TaV2Rh (Ama2) by DFT (r2SCAN) => closest V–V contact distance 2.43 Å, closest Ta–V contact distance 2.45 Å, closest V–Rh contact distance 2.70 Å
GeSbS (No. 52) by r2SCAN+rVV10 => closest Ge–S contact distance 2.24 Å, closest Ge–Sb contact distance 2.64 Å
Ag5UCl12 (P-1) by r2SCAN+rVV10 => closest Ag–Cl contact distance 2.52 Å, closest U–Cl contact distance 2.52 Å
Bi<sub>3</sub>Pt (No. 204) by r2SCAN+rVV10 => closest Pt–Bi contact distance 2.77 Å
CuRhFe<sub>2</sub> (No. 123) by DFT (r2SCAN) => closest Fe–Fe contact distance 2.60 Å, closest Rh–Cu contact distance 2.60 Å
Mn<sub>2</sub>RbCl<sub>5</sub> (No. 63) by r2SCAN+U+rVV10 => closest Mn–Cl contact distance 2.47 Å, closest Rb–Cl contact distance 3.19 Å
GaScCa (No. 62) by DFT (r2SCAN) => closest Sc–Ga contact distance 2.80 Å, closest Ca–Ga contact distance 3.10 Å
Cm<sub>5</sub>Re<sub>2</sub>O<sub>12</sub> (No. 12) by DFT (r2SCAN) => closest Re–O contact distance 1.96 Å, minimum Cm–O interatomic distance 2.32 Å
Mn<sub>2</sub>VB<sub>4</sub> (No. 71) by DFT (r2SCAN) => closest B–B contact distance 1.73 Å, closest Mn–B contact distance 2.14 Å, closest V–B contact distance 2.28 Å
Y3SiTe2 (C2/c) by r2SCAN+rVV10 => closest Y–Si contact distance 2.87 Å, closest Y–Te contact distance 3.04 Å
PtV<sub>8</sub> (No. 139) by DFT (r2SCAN) => closest V–V contact distance 2.50 Å, closest V–Pt contact distance 2.64 Å
C<sub>17</sub>H<sub>12</sub>N<sub>6</sub>O<sub>3</sub>S<sub>2</sub> (No. 15) by r2SCAN+rVV10 => closest C–H contact distance 1.08 Å, closest C–O contact distance 1.20 Å, closest C–N contact distance 1.29 Å, closest C–S contact distance 1.72 Å
GaSF (P3m1) by r2SCAN+rVV10 => closest Ga–F contact distance 1.76 Å, closest Ga–S contact distance 2.29 Å
Rh<sub>2</sub>CoRb<sub>2</sub>S<sub>4</sub> (No. 69) by DFT (r2SCAN) => closest Co–S contact distance 2.21 Å, closest Rh–S contact distance 2.33 Å, closest Rb–S contact distance 3.46 Å
LuGdAs<sub>2</sub> (No. 166) by DFT (r2SCAN) => closest Lu–As contact distance 2.86 Å, closest Gd–As contact distance 2.92 Å
AgMg<sub>5</sub>Y<sub>6</sub> (No. 65) by DFT (r2SCAN) => closest Y–Ag contact distance 3.20 Å, closest Y–Mg contact distance 3.23 Å